First-principles data

Within r2SCAN meta-GGA, Cl_O in amorphous In-Zn oxide (In:Zn = 5:1) (relative to half a molecule each of Cl₂ and O₂, electron chemical potential at the CBM, O site originally bonded to In at 2.04, 2.11 and 2.15 Å) (remark: a learned potential made the glass; not checked against measurements; one site in one model) is found to have a formation energy (charge +1) of 0.72 eV.

the cleavage of the B–O bond in the borosilicate glass model cluster B(OH)F–OSi(OH)₃ by aqueous F⁻ (1 M etchant, 3 more waters treated explicitly, associative channel) was studied in ωB97M-V/SMD//B3LYP-D4 (remark: this method missed its lab check; rough, as its top isn't a saddle), where its gas-phase electronic part of the Gibbs energy barrier at 25 °C equals 101.4 kJ/mol, its continuum solvation part of the Gibbs energy barrier at 25 °C equals 11.9 kJ/mol, its zero-point part of the Gibbs energy barrier at 25 °C equals -10.1 kJ/mol, its thermal enthalpy part of the Gibbs energy barrier at 25 °C equals 2.7 kJ/mol and its entropic (-TΔS) part of the Gibbs energy barrier at 25 °C equals -8.1 kJ/mol.

Within B3LYP-D4/C-PCM, the Si-N bond-breaking reaction between the SiON model cluster Si(NHSiH₃)(OSiH₃)(OH)-NHSiH₃ and water in aqueous solution (microsolvated by 3 additional waters, in pure water, associative channel) (remark: this method missed its lab check; ωB97M-V's Si-N barriers are far below those from measured etch rates) is found to have a Gibbs energy rise at 25 °C (between the two points that set ωB97M-V's barrier) of 92.5 kJ/mol.

the gas-phase abstraction Ir(MeCp)(chd) + O → Ir(cyclo[C(CH2)CHCHCHCH])(chd) + OH (chd: 1,3-cyclohexadiene) was studied in ωB97X-D3(BJ), where its C-H distance (reacting bond in the first reactant) equals 1.10 Å, its C-H Mayer bond order (reacting bond in the first reactant) equals 0.96, its Hirshfeld charge on the Ir in the first reactant equals 0.15 e and its Hirshfeld charge on the C at the reaction site in the first reactant equals -0.11 e.

Within r²SCAN-D4/SMD//B3LYP-D4 with no outer waters, the aqueous conversion of [Cu(H2P2O7)(H2O)5] (octahedral, doublet, ligand bound by 1 phosphoryl O, protonated at phosphoryl O ×2) to [Cu(H2P2O7)(H2O)4] (square pyramidal, doublet, ligand bound by 1 phosphoryl O, protonated at phosphoryl O ×2) (balanced by liquid water; ligand, in any protonation state: pyrophosphate) (remark: not checked against measurements) is found to have a standard Gibbs energy change at 25 °C of -0.2 kJ/mol.

Within r²SCAN on r²SCAN+rVV10 geometries, a surface Ru atom (bonded to 2 H and 9 Ru; 1.2 Å below the adsorbate-free surface's top heavy atom) beside intact adsorbed H2 on (2×2)-O/Ru(0001) (0.25 ML, hcp hollow) (θ = 0.99 nm⁻²) (remark: partly dissociated, with a bond stretched by over 18%) is found to have a Bader charge of Ru (ground state) of 0.01 e and a Bader charge of Ru (with the core hole, counting its charge) of -0.29 e.

Within transition-state theory on r²SCAN+rVV10, the reaction Hf(NMe2)4 → Hf(NMe2)3* + NMe2* (Hf(NMe2)4 = tetrakis(dimethylamido)hafnium) at a full inhibitor layer of bis(dimethylamino)dimethylsilane (bound by SiMe2(NMe2)2 → SiC4H12N* + C2H6N*; 1.3 per nm²) on bare C54-TiSi2(001) (1.57 nm² cell, gas at 10 Pa) (remark: not checked against measurements; a product has no bond to the surface, and might desorb; the inhibitors move aside, over an unknown barrier; the product can fall back, so it assumes a further step that takes 1 s; the slab has a lower form; with estimated vibrations) is found to have a log10 of the net rate per site in s⁻¹, ignoring competing reactions (150 °C) of -40.3, a log10 of the net rate per site in s⁻¹, ignoring competing reactions (250 °C) of -36.2 and a log10 of the net rate per site in s⁻¹, ignoring competing reactions (350 °C) of -33.4.

Within HSE06 on r²SCAN geometries, an In atom (bonded to 4 O at 2.02 to 2.15 Å) in low-density amorphous structure of InGaZnO₄ at 5.24 grams per cubic centimetre (quenched sample no. 7, free of defects) (remark: such values missed their lab check, which had only other elements; a learned potential made the glass) is found to have a quadrupole coupling C_Q of ¹¹⁵In of 230 MHz.

Within transition-state theory on r²SCAN+rVV10, the reaction Si-CH3 + H2S → Si-SH + CH4 of one molecule with one Si-CH3 bond in a-SiCN:H with 39 at.% H (modeled as Si₃₆N₂₂C₂₈H₅₄) (one representative reaction site, r(Si–C) = 1.87 Å, first shell of attacked Si: 1 H + 3 C, of leaving C: 3 H + 1 Si, at 105°, 113° and 114° from the C–Si bond) (remark: not checked against measurements; the glass is a bond-switching model; may be several orders of magnitude too high; the highest of 2 saddles; no tunnelling or back reaction) is found to have a log10 of the rate constant in s⁻¹ (once the molecule is beside the bond, 25 °C) of -25.0 and a log10 of the rate per bond in s⁻¹ (in equilibrium with the gas at 1 bar, 25 °C) of -28.6.

Within DFT-LDA, wurtzite AlN with Y on 8.33% of the cation sites, with the dopants confined to every second basal plane (stress-free, Al44Y4N48 cell) (remark: the same calculation in r2SCAN+rVV10 missed its lab check) is found to have an optical permittivity perpendicular to c of 4.79 and an optical permittivity along c of 4.91.

Within RPBE on r²SCAN geometries, an excess Ru atom in non-crystalline W₄N (geometry-optimized from the largest cavities, site average) (remark: the same calculation in r2SCAN missed its lab check; a learned potential made the glass; other atoms move most in some hops; single hops understate the barrier to diffusion) is found to have a barrier of the easiest single hop of 1.33 eV and a solution energy at the easiest hop's saddle (against bulk Ru) of 2.35 eV.

an O vacancy near the interface of amorphous SiO2 on amorphous InGaZnO4 (model 2) (2.9 Å into the amorphous SiO2 from interface 1, at a site bonded to 2 Si) was studied in TASK (remark: one site in one model; a metastable level in HSE06; the defect moves or rebonds away from this site; includes a wider rearrangement of the stack; the carrier is trapped on other atoms nearby; not converged with the cell's size; the same calculation in HSE06 missed its lab check), where its transition level above valence band of amorphous InGaZnO4 (+1/0) equals 1.31 eV.